Crystal & Symmetry & System & Functional & Remark & Maximum zone-center phonon frequency (no LO-TO splitting) [cm^-1] \\
\hline
CaLi₄P₂ & R3̄m, rhombohedral & - & PBEsol & without LO-TO splitting & 481 \\
C54-TiSi₂ & - & [100] axis strained uniaxially by -1.2% & MACE-MPA-0 (machine-learned potential) & without LO-TO splitting & 386 \\